## SnAuZr₆ (Pm3̄), neutral tin antisite on the zirconium site, 32-atom supercell
HSE06 results
DOS near E_F (about ±0.4 eV): 0.689 states/eV per atom

## U3Fe2Si7 (P2/m), Zr substituting for U (next to 2 Fe and 12 Si), 1 in 6
LDA results
DOS near E_F (about ±0.4 eV): 1.315 states/eV per atom
spin polarization around the Fermi energy: 36.50 %
total spin magnetic moment of the cell: 5.005 μB
maximum spin magnetic moment on a single atom: 1.167 μB